DFT results

Formula & Space group & Method & Result \\
\hline
AtS$_4$Ta & P-1, no. 2 & r2SCAN+rVV10 & electrons per atom (filled shells, Ta 5d) 3.8; electrons per atom (filled shells, S 3p) 4.2; band centre from the Fermi level (filled shells, S 3p) -4.39 eV; electrons per atom (filled shells, At 6p) 5.0; band centre from the Fermi level (filled shells, At 6p) -2.27 eV \\
NaRuO4 & I41/a & r2SCAN meta-GGA & mean spins with what they induce (Ru) 0.81 μB \\
AsNi$_3$Se & Pmc2$_1$, no. 26 & r2SCAN meta-GGA & interband ε2 (0.5 eV) 57; interband ε2 (0.75 eV) 52; interband ε2 (1 eV) 36; interband ε2 (1.25 eV) 27; interband ε2 (1.5 eV) 24; interband ε2 (2 eV) 19 \\
caesium silver antimony chloride double perovskite & - & r2SCAN+rVV10 & electrons per atom (filled shells, Cs 5p) 6.0; band centre from the valence band top (filled shells, Cs 5p) -8.06 eV; electrons per atom (filled shells, Ag 4d) 9.9; band centre from the valence band top (filled shells, Ag 4d) -2.94 eV; electrons per atom (filled shells, Sb 5s) 1.9; band centre from the valence band top (filled shells, Sb 5s) -8.08 eV \\